Calculated properties

With phonons alone in r²SCAN, at 300 K, we obtain for Nb2TcOs [Fm-3m] an electronic mean free path ℓ at T = 300 K calculated with r²SCAN of 3.7 nm.
Calculations on LaNiGe3 [I4mm] with phonons alone in r²SCAN, at 300 K yield an electronic mean free path ℓ at T = 300 K calculated with r²SCAN of 13.6 nm.
Calculations on Mg2Pd5Zn3 [Pmmm] with phonons alone in r²SCAN, at 300 K yield an electronic mean free path ℓ at T = 300 K calculated with r²SCAN of 31.1 nm.
Calculations on Y4CS3 [I4/mmm] with phonons alone in r²SCAN, at 300 K yield an electronic mean free path ℓ at T = 300 K calculated with r²SCAN of 6.7 nm.
With phonons alone in r²SCAN, at 300 K, we obtain for HfBeB [P-6m2] an electronic mean free path ℓ at T = 300 K calculated with r²SCAN of 9.5 nm.
Calculations on NiCu2Zn [P4/mmm] with phonons alone in r²SCAN, at 300 K yield an electronic mean free path ℓ at T = 300 K calculated with r²SCAN of 29.3 nm.
With phonons alone in r²SCAN, at 300 K, we obtain for B2 NiGa an electronic mean free path ℓ at T = 300 K calculated with r²SCAN of 9.3 nm.
Calculations on Ta2WOs [Fm-3m] with phonons alone in r²SCAN, at 300 K yield an electronic mean free path ℓ at T = 300 K calculated with r²SCAN of 32.7 nm.
With phonons alone in r²SCAN, at 300 K, we obtain for Li2Pt3Be [P-3m1] an electronic mean free path ℓ at T = 300 K calculated with r²SCAN of 15.1 nm.
With phonons alone in r²SCAN, at 300 K, we obtain for NiAs-type TiAs an electronic mean free path ℓ at T = 300 K calculated with r²SCAN of 4.2 nm.
With phonons alone in r²SCAN, at 300 K, we obtain for LaIr2GeSi [I4mm] an electronic mean free path ℓ at T = 300 K calculated with r²SCAN of 11.6 nm.
With phonons alone in r²SCAN, at 300 K, we obtain for Zr2CAs [P63/mmc] an electronic mean free path ℓ at T = 300 K calculated with r²SCAN of 3.7 nm.
Calculations on LiMgRhZn [F-43m] with phonons alone in r²SCAN, at 300 K yield an electronic mean free path ℓ at T = 300 K calculated with r²SCAN of 15.6 nm.